Calculated properties

In$_{2}$Ga$_{2}$AlAs$_{5}$ (Imm2) was studied in DFT-r2SCAN, where its mean electron mass equals 0.05 m_e.

Within PBEsol+SOC, SrAg$_{2}$Se$_{2}$ (P-3m1) (remark: doubtful: the gap is so narrow that the bands may be inverted) is found to have a mean electron mass of 0.06 m_e.

CaBi$_{2}$ZrO$_{6}$ (R3) was studied in DFT-r2SCAN, where its mean electron mass equals 0.88 m_e.

ScAgO$_{2}$ (P6$_{3}$/mmc) ((0001) plane strained biaxially by +1%, remaining dimensions unchanged) was studied in DFT-r2SCAN, where its mean electron mass equals 0.60 m_e.

Cs$_{2}$NaLiMn$_{2}$Te$_{4}$ (C222) was studied in DFT-PBEsol (remark: not the ground state; doubtful), where its mean electron mass equals 1.48 m_e.

Within DFT (LDA), LaYIn$_{2}$S$_{6}$ (Pmn2$_{1}$) (remark: doubtful) is found to have a mean electron mass of 0.64 m_e.

Within HSE12s, NaSr2AsO (P4/mmm) is found to have a mean electron mass of 0.24 m_e.

Within SCAN+rVV10, FrLaS$_{2}$ (P6$_{3}$/mmc) is found to have a mean electron mass of 0.57 m_e.

Ga$_{4}$InSb$_{5}$ (Imm2) was studied in DFT-HSE06, where its mean electron mass equals 0.03 m_e.

Within HISS, CdHg3S3Te (Pmn21) is found to have a mean electron mass of 0.09 m_e.

Cd$_{3}$ZnSTe$_{3}$ (P3m1) was studied in r2SCAN+SOC, where its mean electron mass equals 0.11 m_e.

RbNaMg$_{2}$P$_{2}$ (P4mm) was studied in DFT-r2SCAN, where its mean electron mass equals 0.24 m_e.

Sr2Sn4Te5S (C2/m) was studied in AM05, where its mean electron mass equals 0.15 m_e.

Ca$_{2}$ZnNAs (P2$_{1}$/m) was studied in DFT-PBEsol, where its mean electron mass equals 0.68 m_e.

Within HISS+SOC, SrPbHgO$_{2}$ICl (Cm) is found to have a mean electron mass of 0.72 m_e.

Within HISS+SOC, In$_{5}$P$_{2}$As$_{2}$Sb (Cm) is found to have a mean electron mass of 0.06 m_e.

Na$_{4}$TlI$_{5}$ (Immm) was studied in DFT-r2SCAN, where its mean electron mass equals 0.91 m_e.

Within DFT-PBEsol, Rb$_{2}$K$_{2}$Na$_{4}$SeS$_{3}$ (I4mm) is found to have a mean electron mass of 0.27 m_e.

Within AM05, Li$_{2}$ZnSnS$_{3}$Se (P1) is found to have a mean electron mass of 0.34 m_e.

Within OFR2, In$_{2}$CS (I-42d) is found to have a mean electron mass of 0.07 m_e.

Mg$_{4}$SSe$_{2}$Te (P-4m2) was studied in DFT-PBEsol, where its mean electron mass equals 0.20 m_e.

Within DFT-r2SCAN, MgNa$_{2}$SnS$_{4}$ (I-4) is found to have a mean electron mass of 0.39 m_e.

MgHgO$_{2}$ (R-3m) was studied in DFT (LDA), where its mean electron mass equals 0.44 m_e.

Mg$_{2}$Hg$_{2}$ZnS$_{5}$ (Cm) was studied in AM05+U, where its mean electron mass equals 0.18 m_e.

Within DFT-r2SCAN, Cd$_{2}$HgZnSe$_{4}$ (P-4m2) is found to have a mean electron mass of 0.07 m_e.

Within r2SCAN+D4, Na2AgF3 (Immm) is found to have a mean electron mass of 0.56 m_e.

BaPbZr2O6 (Imm2) was studied in DFT-r2SCAN, where its mean electron mass equals 0.61 m_e.

Within DFT-PBEsol, SrAl2S2Se2 (Cccm) is found to have a mean electron mass of 0.25 m_e.

LiLa2AuO2Te2 (P-4m2) was studied in WC (remark: doubtful), where its mean electron mass equals 0.23 m_e.

Within DFT-PBEsol, Cu2MgI4 (I-42m) is found to have a mean electron mass of 0.21 m_e.

Within r2SCAN+rVV10, PbCdBr$_{2}$I$_{2}$ (C2/m) is found to have a mean electron mass of 0.38 m_e.

Within OFR2, Mg$_{2}$CdZn$_{2}$Te$_{5}$ (I-4m2) is found to have a mean electron mass of 0.14 m_e.